Simulation summary

When rhombohedral RuScMg2O6 in R3 is calculated with r2SCAN, the formation energy from the elements is -2.5 eV per atom.
When tetragonal AlCuCl4 in P-42c is calculated with r2SCAN+rVV10, the formation energy from the elements is -1.4 eV per atom.
When tetragonal PtNaSi3 in I4mm is calculated with r2SCAN, the formation energy from the elements is -0.3 eV per atom.
We ran r2SCAN on rhombohedral ScLuTm2O6 in R3 and found that its formation energy from the elements is -3.9 eV per atom.
When tetragonal Fe2SrSi2 in I4/mmm is calculated with PBEsol, the formation energy from the elements is -0.4 eV per atom.
When α-TeO2 in P41212 is calculated with HSE06, the formation energy from the elements is -0.9 eV per atom. Measurements on it find a formation enthalpy of -77.69 kcal/mol (298 K).
We ran PBE on hexagonal Pd3EuSi2 in P6/mmm and found that its formation energy from the elements is -0.7 eV per atom.
When trigonal WCdRa2O6 in P-3m1 is calculated with r2SCANh, the formation energy from the elements is -2.4 eV per atom.
When cubic SnCoZrLi in F-43m is calculated with PBE, the formation energy from the elements is -0.5 eV per atom.
We ran r2SCAN+rVV10 on SrBiO2Br in Cmmm and found that its formation energy from the elements is -2.2 eV per atom.
When tetragonal TcLiGe4 in I4/mcm (no spin) is calculated with r2SCAN, the formation energy from the elements is -0.1 eV per atom.
When CuCo4FeS6 in C222 is calculated with r2SCAN, the formation energy from the elements is -0.5 eV per atom.
We ran r2SCAN+U on trigonal Co5Cs8O14 in P321 and found that its formation energy from the elements is -1.2 eV per atom.
When hexagonal Cd3BaK2 in P63/mmc is calculated with r2SCAN, the formation energy from the elements is -0.1 eV per atom.
When orthorhombic RuSr2O3Br in Pmc21 is calculated with r2SCAN+rVV10, the formation energy from the elements is -1.9 eV per atom.
When tetragonal SnPd2BaAs in I4/mmm is calculated with r2SCAN, the formation energy from the elements is -0.8 eV per atom.